When tricarbonyl(2,3-dimethylbutadiene)ruthenium adsorbed on a full inhibitor layer of bis(dimethylamino)dimethylsilane (bound by SiMe2(NMe2)2 + H* → SiC4H12N* + C2H7N; 2.1 per nm²), less one molecule per cell, on a-SiO$_2$ with a surface OH coverage of 4.1 per nm² (1.45 nm² surface unit cell) is calculated with rev-vdW-DF2//r2SCAN+rVV10 (remark: not checked against measurements; one patch of a glass that a learned potential made; the reference layer relaxed to a lower form; the slab has a lower form), the molecular adsorption energy (negative if bound) is -0.55 eV.